{"formula": "RuGe₂", "sg": "C2/m", "case": "at 10 GPa", "xc": "r2SCAN", "lowest zone-centre optic mode frequency (negative when imaginary) [1/cm]": 135.7}
{"formula": "CuAuRb₂Se₂", "sg": "C2/m", "case": "+1% uniaxial strain along [100]", "xc": "r2SCAN", "a [Å]": 15.44, "cell parameter along the b axis [Å]": 5.107, "cell length c [Å]": 5.250, "ρ_calc [g cm⁻³]": 4.731, "average nearest-neighbor distance ⟨d_NN⟩ [Å]": 2.721, "smallest first-neighbour distance of gold [Å]": 2.467}
{"formula": "ZrBaO₃", "sg": "R-3", "xc": "r²SCAN+D3(BJ)", "largest normal-mode wavenumber at the simulation cell's Brillouin-zone center [1/cm]": 655.4}
{"formula": "Al₅InSb₆", "sg": "C222", "xc": "r2SCAN", "remark": "without LO-TO splitting", "maximum zone-center phonon frequency (no LO-TO splitting) [1/cm]": 334}